First-principles data

Within r2SCAN+rVV10, rock salt GaN with Li on 4.17% of the cation sites and Hf on 8.33% of the cation sites (stress-free, one quasi-random Ga42Hf4Li2N48 cell) is found to have an effective coordination of N atoms of 5.8 and a mean bond length at N sites of 2.118 Å.